Calculated properties

## rhombohedral TlH3F4 in R-3c
r2SCAN meta-GGA results
number of 2p electrons per fluorine atom in filled states: 5.6
band center ε_2p − E_VBM of occupied F states: -3.33 eV

## orthorhombic Pd3Pt2Sb (palladium platinum antimonide) in Cmmm
r2SCAN meta-GGA results
number of 5p electrons per antimony atom in filled states: 3.0
Sb 5p-band center vs. EF (occupied states): -5.24 eV

## tetragonal intermetallic Zr3NbRh2 in P4/mmm
r2SCAN meta-GGA results
number of 4d electrons per zirconium atom in filled states: 2.9
Zr 4d-band center vs. EF (occupied states): -2.35 eV
number of 4d electrons per niobium atom in filled states: 4.3
Nb 4d-band center vs. EF (occupied states): -1.49 eV
number of 4d electrons per rhodium atom in filled states: 8.3
Rh 4d-band center vs. EF (occupied states): -3.13 eV

## tetragonal Rb2YbI4 (rubidium ytterbium iodide) in I4/mmm
r²SCAN+rVV10 results
number of 4p electrons per rubidium atom in filled states: 6.0
band center ε_4p − E_VBM of occupied Rb states: -13.23 eV
number of 5d electrons per ytterbium atom in filled states: 1.7
number of 4f electrons per ytterbium atom in filled states: 14
band center ε_4f − E_VBM of occupied Yb states: -0.07 eV
number of 5p electrons per iodine atom in filled states: 5.5

## monoclinic C7H7BrN2O in P2_1
r²SCAN+rVV10 results
number of 2p electrons per nitrogen atom in filled states: 4.0
band center ε_2p − E_VBM of occupied N states: -5.73 eV
number of 4p electrons per bromine atom in filled states: 5.0
band center ε_4p − E_VBM of occupied Br states: -2.45 eV

## trigonal intermetallic MgTiPd2Ga2 in P-3m1
r2SCAN meta-GGA results
number of 3d electrons per titanium atom in filled states: 2.9
Ti 3d-band center vs. EF (occupied states): -1.71 eV
number of 4d electrons per palladium atom in filled states: 9.3
Pd 4d-band center vs. EF (occupied states): -3.62 eV
number of 4s electrons per gallium atom in filled states: 1.3
Ga 4s-band center vs. EF (occupied states): -6.79 eV

## tetragonal Mg3NpN4 (magnesium neptunium nitride) in I4/mmm
r2SCAN meta-GGA results
number of 6d electrons per neptunium atom in filled states: 2.1
band center ε_6d − E_VBM of occupied Np states: -3.90 eV
number of 5f electrons per neptunium atom in filled states: 3.9
band center ε_5f − E_VBM of occupied Np states: -1.45 eV
number of 2p electrons per nitrogen atom in filled states: 4.3
band center ε_2p − E_VBM of occupied N states: -2.57 eV

## monoclinic In2TiTa2S6 (indium titanium tantalum sulfide) in C2/m
r2SCAN meta-GGA results
number of 5s electrons per indium atom in filled states: 1.5
In 5s-band center vs. EF (occupied states): -4.59 eV
number of 5p electrons per indium atom in filled states: 1.4
number of 3d electrons per titanium atom in filled states: 2.7
Ti 3d-band center vs. EF (occupied states): -3.25 eV
number of 5d electrons per tantalum atom in filled states: 3.8